First-principles data

Within PET-OMAD-S (machine-learned potential), BaPbHf2O6 (space group P4/mmm) is found to have an average volume per atom of 14.1 A^3/atom. Within MACE-MPA-0 (machine-learned potential), tetragonal Fe₂Ni₃Pt₃ (space group #99) (-1.5% biaxial strain in the (001) plane) is found to have an average volume per atom of 13.1 A^3/atom.